Calculated properties

B1 lead(II) sulfide, neutral lead monovacancy, 32-atom cell, S-rich by SevenNet-l3i5 (machine-learned potential) -> E_f 0.61 eV
VMoN2 in P-6m2, neutral vanadium monovacancy, 32-atom cell, from the pure elements by DFT-LDA (remark: doubtful: it includes the strain energy of another functional's geometry) -> E_f 3.91 eV